DFT results

With r2SCAN, we obtain for CuNi4O8 (Cm) a largest atomic magnetic moment of 1.50 μB, a magnetization of 0.00 T and a min(E_non-FM) − EFM of -48 meV per magnetic atom.

With r2SCAN, we obtain for La1 Mn1 Rh1 Si2 (#119) a largest atomic magnetic moment of 3.39 μB, a magnetization of 0.00 T, a magnitude of the spin polarisation of the Fermi-level density of states of 0.0 % and a min(E_non-FM) − EFM of -64 meV per magnetic atom.